## crystalline AlTi gate electrode on a-ZrO₂, with 2 O/nm² at the interface
DFT-r2SCAN results
remark: a learned potential made the glass; this method failed its lab check
effective work function: 3.703 eV

## Ni₃La gate electrode on a-SiO₂
DFT-r2SCAN results
remark: a learned potential made the glass
effective work function: 3.343 eV
work function of the parted electrode: 2.389 eV

## BaOs gate electrode on a-HfO₂
DFT-r2SCAN results
remark: a learned potential made the glass; this method failed a lab check: effective work function on HfO₂
effective work function: 3.364 eV

## Cr₃Si gate electrode on a-HfO₂
DFT-r2SCAN results
remark: a learned potential made the glass; this method failed a lab check: effective work function on HfO₂
effective work function: 3.976 eV

## crystalline W3Ta on amorphous HfO2
DFT-r2SCAN results
remark: a learned potential made the glass; this method failed its lab check
effective work function: 3.924 eV

## Ta3Sc on amorphous Al2O3
DFT-r2SCAN results
remark: a learned potential made the glass; this method failed a lab check: effective work function on HfO₂
effective work function: 3.539 eV

## Re₃Pd gate electrode on a-HfO₂
DFT-r2SCAN results
remark: a learned potential made the glass; this method failed a lab check: effective work function on HfO₂
effective work function: 4.329 eV

## GaZr gate electrode on a-ZrO₂
DFT-r2SCAN results
remark: a learned potential made the glass; this method failed a lab check: effective work function on HfO₂
effective work function: 3.847 eV

## crystalline Hf₃NbN₄ gate electrode on a-HfO₂, with 2 O/nm² at the interface
DFT-r2SCAN results
remark: a learned potential made the glass; this method failed its lab check
effective work function: 3.701 eV

## largely disordered MgZn on amorphous ZrO2 with 2 O/nm² between them
DFT-r2SCAN results
remark: a learned potential made the glass; this method failed its lab check
effective work function: 3.373 eV

## largely disordered Zr₃Pt gate electrode on a-Al₂O₃
DFT-r2SCAN results
remark: a learned potential made the glass; this method failed its lab check
effective work function: 3.745 eV

## Pt3Ru on amorphous HfSiO4
DFT-r2SCAN results
remark: a learned potential made the glass; this method failed a lab check: effective work function on HfO₂
effective work function: 5.476 eV